* cubic ordered In$_{0.75}$Al$_{0.25}$As (No. 215), Pt on the Al site, an ordered alloy: DD-RSH-CAM minimum Pt–As interatomic distance in charge state +2 2.41 Å, Δr(Pt) from the lattice site, q = +2 0.09 Å, minimum Pt–As interatomic distance in charge state +1 2.41 Å, Δr(Pt) from the lattice site, q = +1 0.24 Å, minimum Pt–As interatomic distance in charge state 0 2.42 Å, Δr(Pt) from the lattice site, q = 0 0.23 Å